DFT results

[r²SCAN] crystalline Ir3Hf/ZrO2 gate stack, interfacial oxygen 4.5 nm⁻² (remark: a learned potential made the glass; this method failed its lab check): effective work function (EWF) = 4.673 eV
[dielectric-dependent PBE0] amorphous Dy0.8Ta0.2O1.7 on GaN (remark: a learned potential made the glass; 4f levels left out): theoretical gate dielectric bandgap = 5.756 eV
[r2SCAN+rVV10 with HSE06 band edges] La2Hf2O7 (110) [Fd-3m] with a ZrCoBi (110) [F-43m] overlayer: band offset VBM(ZrCoBi) − VBM(La2Hf2O7) = 3.43 eV, band offset CBM(ZrCoBi) − CBM(La2Hf2O7) = -1.17 eV
[r2SCAN+rVV10] CaZrO3 (001) (orthorhombic perovskite structure)/Ru (0001) interface (remark: this method failed a lab check: a work of adhesion's change between two substrates): work of separation (WoS) = 1.63 J/m2, interfacial work of adhesion (bounded above by 2γ of the metal) = 1.63 J/m2, contact angle θ = 120 deg